r²SCAN predicts that Mg2SnPb3As4 in Pm has a near-Fermi-level density of states (DOS, window half-width ≈ 0.4 eV) of 0.202 states/eV per atom, a modulus of rigidity (Hill average) of 18.84 GPa, a Young's modulus (Voigt–Reuss–Hill average) of 48.05 GPa, a maximum phonon frequency at Γ (simulation cell) of 201.7 cm^-1, a ΔH_mix relative to MgSn2As2 (R-3m) and MgPb2As2 (R-3m) of 2.414 meV/atom and a Voigt-Reuss-Hill Poisson ratio ν_VRH of 0.275.
GGA-PBEsol predicts that RbCoSe2 in I-4m2 has a frequency of the lowest Γ-point optical mode (negative values denote imaginary frequencies) of 83.56 cm^-1.
HSE06 gives Fe2AlSi in P4/mmm ((100) in-plane biaxial strain of -1.2%) a frequency of the lowest Γ-point optical mode (negative values denote imaginary frequencies) of 217.9 cm^-1.
LDA gives CuCd2GaTe4 in I-4 a computed band gap E_g of 0.4 eV.
SevenNet-l3i5 (machine-learned potential) gives Sc2Ge in P63/mmc a bulk modulus B of 75 GPa.
HISS+SOC gives Na2SiN2 in C2/m (on the lattice of Na2CN2) a computed minimum direct band gap of 3.337 eV.
rVV10 gives AlClIBr in P1 a formation energy per atom of -1.3 eV atom⁻¹.
TASK gives SeIBr in P1 a computed band gap E_g of 1.4 eV.
PET-MAD-S 1.6 (machine-learned potential) predicts that La2Al2Se in R-3m has a volume per atom of 27 Å3/atom.
GGA-PBEsol gives AgSnP in R3m a formation energy per atom of 0.1 eV atom⁻¹.
r²SCAN predicts that IrNiGe2 in Pmc21 has a volume per atom of 14 Å3/atom.
r²SCAN gives InAuSb2 in Cmmm (remark: without LO-TO splitting) a highest phonon wavenumber at q = 0 (without LO–TO splitting) of 144 cm^-1.
r²SCAN+D3(BJ)-ATM gives Cs3CuF6 in P-1 (at 2 GPa) a volume per atom of 19 Å3/atom.
HSE06 gives Li2YGaTe4 in I-4 an average electron effective mass of 0.56 m₀.
PBEsol+SOC predicts that ScTiS in P4/nmm has a net magnetization of 0.2 μ_B/atom.
LDA predicts that GaInNAs in Pmn21 has a near-Fermi-level density of states (DOS, window half-width ≈ 0.2 eV) of 0.024 states/eV per atom.
r²SCAN predicts that KSrRhF6 in P312 ((11-20) in-plane biaxial strain of +0.5%) has a computed minimum direct band gap of 2.642 eV.
HSE06 gives Mn2AlGe in I4mm (uniaxial strain ε = +2% along [110]) a computed band gap E_g of 0.0 eV.
HSE06 predicts that CsLiSO4 in F-43m has an a of 7.809 angstrom, a ρ of 3.291 g/cm3 and a ⟨d_NN⟩ of 1.790 angstrom.
GGA-PBEsol predicts that Sr3ZnO4 in Cmmm has a formation energy per atom of -2.3 eV atom⁻¹.
r²SCAN+SOC gives Hg3Ga3SbAs2Te3 in Cm (remark: doubtful: it includes the strain energy of another functional's geometry) a ΔH_mix relative to HgGaSbTe (R3m) and HgGaAsTe (R3m) of -0.864 meV/atom.
MACE-MPA-0 (machine-learned potential) predicts that Ti4S7O in P1 (remark: doubtful) has a formation energy per atom of -1.4 eV atom⁻¹.
r²SCAN gives Sr2ZnO3 in Pnma (remark: without LO-TO splitting) a highest phonon wavenumber at q = 0 (without LO–TO splitting) of 530 cm^-1.
GGA-PBEsol gives Ag2NaInI4 in P2/m a formation energy per atom of -0.6 eV atom⁻¹.
PBEsol+D3 gives antiperovskite Sr3SnO in Pm-3m (ε = +1.6% along [001], all other strain components zero) an energy relative to the unstrained structure of 2.158 meV/atom and a uniaxial stress (+ tensile, − compressive) of 1.620 GPa.
LDA gives davemaoite (CaSiO3) in Pm-3m (+4.5% (110) biaxial strain, out-of-plane dimension fixed) an energy relative to the unstrained structure of 61.34 meV/atom and a mean in-plane normal stress in the tension-positive convention of 22.56 GPa.
r²SCAN predicts that In4P2AsSb in P-4m2 (remark: doubtful: the gap is so narrow that the bands may be inverted) has an average electron effective mass of 0.02 m₀.
PET-OMat-S (machine-learned potential) predicts that Ga2AlP3 in I-4m2 (+3% (001) biaxial strain, out-of-plane dimension fixed) has an energy relative to the unstrained structure of 19.46 meV/atom and a mean in-plane normal stress in the tension-positive convention of 4.668 GPa.
SevenNet-0 (machine-learned potential) gives CoPtNi2 in P4/mmm a formation energy per atom of 0.0 eV atom⁻¹.
GGA-PBEsol gives BeZn3S4 in P3m1 (remark: without LO-TO splitting) a highest phonon wavenumber at q = 0 (without LO–TO splitting) of 581 cm^-1.
r²SCAN+D3(BJ) predicts that Na2Be2SbAs in P-6m2 (m/n superlattice, m = 1, n = 1) has an orientationally averaged electronic relative permittivity ε_r,∞ of 8.009 and a n_∞ (orientational average) of 2.830.
r²SCAN+rVV10 predicts that TiMnTe4 in P-3m1 (+2.25% shear strain between [11-20] and [0001]) has a frequency of the lowest Γ-point optical mode (negative values denote imaginary frequencies) of 19.16 cm^-1.